Relaxed structures from a DFT study of the aqueous cleavage of the Si-N bond of Si(OH)3-NH2 (a cluster model of silicon nitride) by H3PO4; no further explicit waters

They can include metastable forms and fragments. Learned potentials proposed many of the starting structures.

The reactants' complex (8 H, 1 N, 7 O, 1 P and 1 Si atoms, singlet), relaxed in B3LYP-D4 in a continuum of water:
18
pbc="F F F"
O 0.217 -0.413 -1.928
Si 0.466 1.063 -1.334
O 1.217 2.045 -2.371
O -0.793 1.753 -0.605
N 1.745 0.868 -0.034
O -1.962 0.095 1.077
P -1.327 -1.262 1.03
O 0.142 -1.046 1.682
O -2.073 -2.299 1.993
O -1.188 -1.945 -0.298
H -0.333 -1.061 -1.389
H 0.788 2.359 -3.183
H -1.324 1.194 0.042
H 0.689 -1.85 1.693
H 2.009 1.758 0.41
H 1.394 0.249 0.721
H 2.615 0.442 -0.385
H -2.281 -1.951 2.877

The products' complex (8 H, 1 N, 7 O, 1 P and 1 Si atoms, singlet), relaxed in B3LYP-D4 in a continuum of water:
18
pbc="F F F"
O -1.9 0.891 -1.425
Si -0.466 1.284 -0.758
O -0.321 2.893 -0.58
O 0.837 0.779 -1.608
N 2.256 -1.349 -0.228
O 0.065 -1.907 1.355
P -1.011 -0.873 1.234
O -2.224 -1.156 0.4
O -1.413 -0.471 2.733
O -0.333 0.484 0.672
H 3.056 -1.018 0.323
H -1.069 3.405 -0.237
H 1.064 1.182 -2.46
H 1.921 -0.587 -0.846
H 2.549 -2.152 -0.795
H 1.466 -1.628 0.414
H -2.297 0.1 -0.987
H -2.179 0.124 2.792

An intermediate (8 H, 1 N, 7 O, 1 P and 1 Si atoms, singlet), relaxed in B3LYP-D4 in a continuum of water:
18
pbc="F F F"
O -1.468 -1.541 -0.751
Si -0.792 -0.154 -0.142
O -0.075 -0.174 1.372
O -0.95 1.295 -0.939
N -2.545 0.222 0.639
O 2.493 -0.62 0.945
P 2.28 -0.292 -0.594
O 0.792 -0.53 -0.906
O 2.412 1.296 -0.743
O 3.249 -1.034 -1.425
H -2.869 -0.516 1.273
H -0.588 0.019 2.17
H -0.209 1.534 -1.514
H -3.257 0.306 -0.094
H -2.569 1.102 1.165
H 1.641 -0.457 1.432
H -0.86 -2.097 -1.258
H 3.315 1.641 -0.631
